monoclinic ZrO2 (P21/c), Si on Zr's site next to Ta on Zr's site, charge +1, C1 symmetry, local vibrational mode: the 2nd highest of 2, mainly a stretch of O-Si by HSE06 at r2SCAN's lattice (remark: its lab check passed, but had no case like this) -> harmonic wavenumber 875 cm-1
wurtzite BeO (P63mc), vacancy of O next to interstitial H, charge -3, C1 symmetry, local vibrational mode: the 3rd highest of 3, a bend or wag of H across its bonds to Be and Be by HSE06 at r2SCAN's lattice -> harmonic wavenumber (104-site cell, one k-point) 1148 cm-1
clean Mo(110), band of the C-H stretch of CH2 bonded to three Mo (the higher in wavenumber of 2 such; one mode per cell) at the reacting site after the step Me* → CH2* + H* (earlier: Me is adsorbed alone), supercell cross-section 1.1 nm² by GGA-PBEsol (remark: such values missed their lab check in r2SCAN+rVV10; the product may have lower forms) -> harmonic wavenumber 2973 cm-1
clean Ir(111), band of the Hf-N stretch of N bonded to two C, Hf and Ir (mixed with the skeletal bend at N bonded to two C, Hf and Ir; one mode per cell) at the reacting site after the step Hf(NMe2)4 → Hf(NMe2)3* + NMe2*, supercell cross-section 1.0 nm² by r2SCAN+rVV10 (remark: such values missed their lab check in r2SCAN+rVV10; the product may have lower forms) -> harmonic wavenumber 528 cm-1, harmonic wavenumber with D in place of H 466 cm-1
(101) surface of α-cristobalite SiO2 with 4.9 Q³ silanols/nm², band of the C-C stretch of CH3 bonded to C (mixed with the rock of CH3 bonded to C; the higher in wavenumber of 2 such; one mode per cell) at the reacting site before the step O-Hf(NEtMe)(OH)2* + H2O → O-Hf(OH)3* + HNEtMe (earlier: Hf(NEtMe)4 binds at O-H and loses NEtMe as HNEtMe, then H2O replaces the grafted group's NEtMe with OH, releasing HNEtMe (twice)), supercell cross-section 1.6 nm² by rev-vdW-DF2 (remark: such values missed their lab check in r2SCAN+rVV10) -> harmonic wavenumber 1043 cm-1
GaN, Fe substituting for Ga next to a Li interstitial (Fe_Ga–Li_i), charge 0, Cs symmetry, local vibrational mode: the 3rd highest of 6, in a phonon gap by r²SCAN (remark: its lab check passed, but had no case like this) -> harmonic wavenumber 500 cm-1, harmonic wavenumber (⁶Li in place of ⁷Li at the defect's Li) 520 cm-1
H/Si(001)-(2×1) (fully covered apart from the reacting sites), band of the Si-Ge stretch of GeH3 bonded to Si (mixed with the motion of the slab's own bonds; one mode per cell) at the reacting site after the step Ge2H6(g) → GeH3* + GeH3* (at the two atoms of one dimer (bare Si and bare Sn)), supercell cross-section 2.4 nm² by GGA-PBEsol (remark: the product may have lower forms; less sure, as it couples to atoms that were held) -> harmonic wavenumber 402 cm-1
molybdenite (MoS2) (P6_3/mmc, no. 194), O substituting for S next to O substituting for S (O_S–O_S), 2H polytype, at the measured lattice, charge 0, D3h symmetry, local vibrational mode: the 3rd highest of 4, shared by the defect's O and O, 2-fold degenerate by r²SCAN (remark: may lie within the host's longitudinal optical band) -> harmonic wavenumber 491 cm-1
GaP, N substituting for P next to a P monovacancy (N_P–V_P), charge -1, C1 symmetry, local vibrational mode: the 3rd highest of 3 by RPBE at r2SCAN's lattice -> harmonic wavenumber (64-site cell, one k-point) 428 cm-1
β-Si3N4(0001) with 6.0 NH2 and 6.0 NH per nm², band of the wag of NH2 bonded to Hf and Si (the 3rd highest in wavenumber of 3 such; one mode per cell) at the reacting site before the step N-HfCl3* + N2H4 → N-HfCl2(NHNH2)* + HCl (earlier: HfCl4 binds at N-H and loses Cl as HCl), 1.5 nm² cell by rev-vdW-DF2 (remark: such values missed their lab check in r2SCAN+rVV10; less sure, as it couples to atoms that were held) -> harmonic wavenumber 721 cm-1
cubic Y2O3 (Ia-3), Al on Y's site, charge +1, C1 but nearly C2 symmetry, local vibrational mode: the only one, mainly a stretch of O-Al by r²SCAN (remark: its lab check passed, but had no case like this; may lie within the host's longitudinal optical band) -> harmonic wavenumber 646 cm-1, harmonic wavenumber (¹⁸O in place of ¹⁶O at an O 1.83 Å from the defect's Al) 634 cm-1
amorphous HfO2 with 6.7 OH per nm², band of the antisymmetric Hf-O stretch of OH bonded to two Hf (one mode per cell) at the reacting site after the step O-H* + HfCl4 → O-HfCl3* + HCl, 1.2 nm² cell by rev-vdW-DF2 (remark: such values missed their lab check in r2SCAN+rVV10; one small patch, and a learned potential made the glass; the product may have lower forms) -> harmonic wavenumber 501 cm-1
clean Ru(0001), band of the C-C stretch of CH3 bonded to C (2 modes per cell) at the reacting site after the step ZnEt2 → ZnEt* + Et*, supercell cross-section 1.0 nm² by r2SCAN+rVV10 (remark: such values missed their lab check in r2SCAN+rVV10; the product may have lower forms) -> harmonic wavenumber (intensity-weighted mean) 993 cm-1
MgO, B substituting for Mg next to Sc substituting for Mg (B_Mg–Sc_Mg), charge +2, Cs symmetry, local vibrational mode: the 3rd highest of 4, mostly of atoms other than the defect's B by r²SCAN (remark: its lab check passed, but had no case like this) -> harmonic wavenumber 860 cm-1, harmonic wavenumber (¹⁰B in place of ¹¹B at the defect's B) 862 cm-1
bare Rh(111), band of the antisymmetric deformation of CH3 bonded to Al (mixed with the antisymmetric deformation of CH3 bonded to Al and Rh; 2 modes per cell) at the reacting site before the step Cl* + AlMe2* → AlMe2Cl (earlier: AlMe2Cl monomer dissociates at its bond to Cl), 1.0 nm² cell by GGA-PBEsol (remark: such values missed their lab check in r2SCAN+rVV10) -> harmonic wavenumber (intensity-weighted mean) 1358 cm-1
clean Pt(111), band of the symmetric Mo-Cl stretch of Cl bonded to Mo (one mode per cell) at the reacting site after the step MoO2Cl2 → MoOCl2* + O*, supercell cross-section 1.1 nm² by GGA-PBEsol (remark: such values missed their lab check in r2SCAN+rVV10; the product may have lower forms) -> harmonic wavenumber 361 cm-1
ordered Hf0.5Zr0.5O2 (Pc, no. 7), La substituting for Zr next to N substituting for O (La_Zr–N_O), polar orthorhombic phase, Hf and Zr in alternate (001) planes, charge +2, at a 3-fold site of O, C1 symmetry, local vibrational mode: the only one by r²SCAN (remark: its lab check passed, but had no case like this) -> harmonic wavenumber 936 cm-1, harmonic wavenumber (¹⁵N in place of ¹⁴N at the defect's N) 916 cm-1
OH-terminated 4H-SiC(0001) (one OH per surface Si atom), band of the O-H stretch of hydrogen-bonded OH bonded to Si (the highest in wavenumber of 3 such; 3 modes per cell) at the reacting site after the step O-H* + HfCl4 → O-HfCl3* + HCl, supercell cross-section 1.0 nm² by GGA-PBEsol (remark: an idealized termination; the product may have lower forms) -> harmonic wavenumber (intensity-weighted mean) 3473 cm-1
amorphous InGaZnO4 with 6.9 OH/nm², loss peak (mostly the bend of OH bonded to Ga and In; the higher in wavenumber of 2 such) in the infrared difference spectrum (after less before, reacting groups only, field normal to the surface, 20 cm-1 line width) of the step O-H* + O-WF5* → (O)2WF4* + HF (earlier: WF6 binds at O-H and loses F as HF), supercell cross-section 1.2 nm² by r2SCAN+rVV10 (remark: such values missed their lab check in r2SCAN+rVV10; one small patch, and a learned potential made the glass; the product may have lower forms) -> harmonic wavenumber 1112 cm-1
AlN, Be substituting for Al next to O substituting for N (Be_Al–O_N), charge 0, Cs symmetry, local vibrational mode: the only one, in a phonon gap by RPBE at r2SCAN's lattice (remark: its lab check passed, but had no case like this) -> harmonic wavenumber 585 cm-1
InP, B substituting for In next to a H interstitial (B_In–H_i), charge +1, C3v symmetry, local vibrational mode: the 8th highest of 10, in a phonon gap by r²SCAN (remark: its lab check passed, but had no case like this) -> harmonic wavenumber 242 cm-1, harmonic wavenumber (¹⁰B in place of ¹¹B at the defect's B) 244 cm-1
bixbyite In2O3 (Ia-3), N on O's site next to Ti on In's site, charge +2, C1 symmetry, local vibrational mode: the 2nd highest of 2 by HSE06 at r2SCAN's lattice (remark: its lab check passed, but had no case like this; may lie within the host's longitudinal optical band) -> harmonic wavenumber 679 cm-1
Ge(111), with one H on each top Ge atom, band of the antisymmetric C-H stretch of CH3 bonded to N (the higher in wavenumber of 2 such; 3 modes per cell) at the reacting site after the step Ge-H* + Hf(NMe2)4 → Ge-Hf(NMe2)3* + HNMe2, 1.2 nm² cell by GGA-PBEsol (remark: the product may have lower forms) -> harmonic wavenumber (intensity-weighted mean) 3024 cm-1
A-type La2O3, Si substituting for La next to an O monovacancy (Si_La–V_O), charge +1, at a 4-fold site of O, C1 but nearly Cs symmetry, local vibrational mode: the 2nd highest of 3 by RPBE at r2SCAN's lattice (remark: its lab check passed, but had no case like this) -> harmonic wavenumber 662 cm-1
sphalerite-type ZnS(110) with a 2:1 mix of molecular and dissociated (SH + H) H2S, totaling one molecule per surface Zn, band of the wag of SH2 bonded to Zn (mixed with the rock of SH2 bonded to Zn; the higher in wavenumber of 2 such; one mode per cell) at the reacting site before the step S-H* + HfCl4 → S-HfCl3* + HCl, supercell cross-section 1.2 nm² by GGA-PBEsol -> harmonic wavenumber 647 cm-1
wurtzite ZnO (P63mc), Na on Zn's site next to S on O's site, charge +3, C1 but nearly Cs symmetry, local vibrational mode: the 2nd highest of 6 found about its light atoms, an asymmetric O-S-O stretch by RPBE at r2SCAN's lattice (remark: its lab check passed, but had no case like this; further local modes may be missing) -> harmonic wavenumber 719 cm-1